DFT results

Formula & Space group & Method & I-site bond length averaged over the 2 nearest neighbours [Å] \\
\hline
monoclinic AgAuI4 & C2/m & r²SCAN+D3(BJ) & 2.768 \\
CuI2 & C2/m & rev-vdW-DF2 & 2.620 \\
monoclinic BrI3O2Ru2 & C2 & r²SCAN+rVV10 & 2.707 \\